Simulation summary

Calculations on Mo₄FeCoB₄ (space group P4/m) with PBE yield a unit cell dimension a of 5.721 Å, a c-axis lattice parameter of 3.181 Å, a volumetric mass density of 8.639 g/cm³, a mean nearest-neighbour (NN) spacing of 2.121 Å and a mean nearest-neighbour (NN) distance of molybdenum for a coordination number of 6 of 2.329 Å.
With PBEsol, we obtain for Hg4SeTe3 (space group Pmm2) a unit cell dimension a of 4.547 Å, a lattice constant b of 9.105 Å, a c-axis lattice parameter of 6.404 Å, a volumetric mass density of 7.917 g/cm³, a mean nearest-neighbour (NN) spacing of 2.746 Å and a mean nearest-neighbour (NN) distance of tellurium for a coordination number of 4 of 2.814 Å.
With PBEsol, we obtain for the I_Se defect in a sheet of ordered AlSe₀.₅S₀.₅ (1 in every 9 substituted) a unit cell dimension a of 3.632 Å, a thickness excluding van der Waals radii of 4.974 Å, an average bond length at the dopant site (3 nearest neighbors) of 2.758 Å and a relative variation of the area per atom of 0.173 %.
Calculations on WNb (space group Cmmm) with PBE yield a unit cell dimension a of 3.236 Å, a lattice constant b of 4.559 Å, a c-axis lattice parameter of 4.585 Å, a volumetric mass density of 13.59 g/cm³, a mean nearest-neighbour (NN) spacing of 2.795 Å and a separation of the closest pair of atoms of 2.795 Å.